Calculated properties

We ran rSCAN on AsCuO₂ in C2 (remark: doubtful: it includes the strain energy of another functional's geometry) and found that its formation energy per atom is -0.96 eV per atom.

When ZnZr₅ in P4/mmm is calculated with GGA-PBEsol, the formation energy per atom is -0.08 eV per atom.

When AgAuK₂O₄ in Amm2 is calculated with HSE06 hybrid DFT, the formation energy per atom is -0.65 eV per atom.

When Pd7Al3 in C2/m is calculated with GGA-PBEsol, the formation energy per atom is -0.77 eV per atom.

When Ga₃HfZn₃ in R-3m is calculated with GGA-PBEsol, the formation energy per atom is -0.19 eV per atom.

When CaHSbZn in R3m is calculated with MACE-MPA-0 (machine-learned potential), the formation energy per atom is -0.53 eV per atom.

When ordered Ba₀.₅Sr₀.₅CuGe₃ in Amm2 is calculated with DFT-LDA, the formation energy per atom is -0.41 eV per atom.

When O₆Se₂Ti in P2₁/c is calculated with GGA-PBEsol, the formation energy per atom is -1.61 eV per atom.